Task: estimate the revPBE result for InVP2Cl2 [Pm].
Answer: largest single-site spin moment (m_max) 1.720 Bohr magnetons

Q: What does PBE+U give for CsNiSO4 [Pnma]?
A: The cell volume per atom is 19.2 A^3/atom.

Q: What does PET-OMat-S (machine-learned potential) give for Mo5Ag2 [Fmmm] (-1.5% biaxial strain in the (001) plane)?
A: The strain energy is 8.386 meV/atom and the half-trace of the in-plane stress tensor (compression negative) is -5.672 GPa.

Q: What does r²SCAN give for CdZnTe2 [Cm] (+3% biaxial strain in the (001) plane)?
A: The calculated VBM–CBM gap is 1.22 eV.

Q: What does GGA-PBE give for InGa3Al2N6 [P3m1] ((0001) biaxial strain, ε = -2.4%)?
A: The calculated VBM–CBM gap is 0.76 eV.

Q: What does HSE06@PBE give for a sheet of Sn2PtS2Se4?
A: The E_vac − E_CBM is 4.45 eV.

Q: What does GFN1-xTB (tight binding) give for MoSSe [P63mc] (remark: doubtful: it relaxed to a cell whose proportions differ from the given one's by over 8%)?
A: The cell volume per atom is 18.9 A^3/atom.

Task: estimate the GGA-PBEsol result for FeCo6Pt [P4/mmm] ((110) biaxial strain, ε = +0.75%).
Answer: density of states N(E) averaged over approximately E_F ± 0.2 eV 1.155 states/eV per atom, spin polarization near the Fermi level -65.15 %, largest single-site spin moment (m_max) 2.560 Bohr magnetons, strain energy 1.653 meV/atom and half-trace of the in-plane stress tensor (compression negative) 3.350 GPa